DFT results

When AgXeF9 (No. 87) is calculated with r2SCAN+D4, the formation energy is -0.91 eV per atom.
We ran r2SCAN meta-GGA on MnCoSb (Pnma) and found that its net magnetic moment is 1.67 μB per atom. Experimentally, MnCoSb (Fm-3m superstructure of C1b) has a saturation moment per atom of 1.27 μB (stoichiometric bulk sample).